Calculated properties

r2SCAN+rVV10 run on Sc₆N₅ (C2/m) finished: bulk modulus = 178 GPa
r2SCAN+rVV10 run on La₂PbHO (P4/nmm) finished: bulk modulus = 61 GPa
DFT-r2SCAN run on BaVO₃ (Pm3̄m) finished: bulk modulus = 187 GPa
DFT-r2SCAN run on Ta₅As₄ (I4/m) finished: bulk modulus = 137 GPa
DFT-r2SCAN run on Zn₂SiO₅ (Imm2) finished: bulk modulus = 102 GPa
r2SCAN+rVV10 run on LaRuGe (P4/nmm) finished: bulk modulus = 80 GPa
r2SCAN+U+rVV10 run on MnGe₂Se₄ (C2/m) finished: bulk modulus = 31 GPa
r2SCAN+rVV10 run on CdSb₄Se₇ (C2/m) finished: bulk modulus = 34 GPa
DFT-PBEsol run on YGa₂ (P6/mmm) finished: bulk modulus = 82 GPa
r2SCAN+rVV10 run on Sn₂Ge₃Te₅ (R3m) finished: bulk modulus = 35 GPa
DFT-r2SCAN run on Fe2P-type Ni₂P finished: bulk modulus = 209 GPa
r2SCAN+rVV10 run on velikite (Cu₂HgSnS₄) finished: bulk modulus = 75 GPa
DFT-r2SCAN run on YBiRu₂O₇ (Imma) finished: bulk modulus = 188 GPa
DFT-r2SCAN run on Dy₂Nb₃Si₄ (Pnma) finished: bulk modulus = 145 GPa
r2SCAN+rVV10 run on MgCdZn₂S₄ (Pc) finished: bulk modulus = 71 GPa
r2SCAN+U+rVV10 run on Magnéli phase V₄O₇ finished: bulk modulus = 221 GPa
DFT-r2SCAN run on Pd3Si (Pnma) finished: bulk modulus = 175 GPa
r2SCAN+rVV10 run on InAlO3 (P63/mmc) finished: bulk modulus = 211 GPa
DFT-r2SCAN run on Ba₃Ti₃O₈ (Cmcm) finished: bulk modulus = 120 GPa
r2SCAN+U run on MgFeGaO₄ (P4₁22) finished: bulk modulus = 191 GPa
r2SCAN+U run on Ca₈InCr₇F₄₀ (P1̄) finished: bulk modulus = 72 GPa
DFT-r2SCAN run on ScIrAl₅ (P4/mmm) finished: bulk modulus = 114 GPa
DFT-r2SCAN run on SrCaCrNbO6 (Pc) finished: bulk modulus = 180 GPa
DFT-r2SCAN run on Ag₂HgSiSeS₃ (Pc) finished: bulk modulus = 53 GPa
DFT-r2SCAN run on BaSeO₃ (P2₁/m) finished: bulk modulus = 50 GPa
DFT-r2SCAN run on WIr₂Zn (Pmm2) finished: bulk modulus = 286 GPa
DFT-r2SCAN run on Zr₂Ta₃Ge₄ (Pnma) finished: bulk modulus = 174 GPa
r2SCAN+rVV10 run on TiS₃ (P2₁/m), without spin polarization finished: bulk modulus = 44 GPa
DFT-r2SCAN run on Ti₅Nb₂O₁₄ (P4₂/mnm) finished: bulk modulus = 221 GPa
DFT-r2SCAN run on SrMgAg₂ (Pmma) finished: bulk modulus = 36 GPa
DFT-r2SCAN run on Zr2Ti2GaC3 (P63/mmc) finished: bulk modulus = 172 GPa
DFT-r2SCAN run on YTeF (Cmcm) finished: bulk modulus = 50 GPa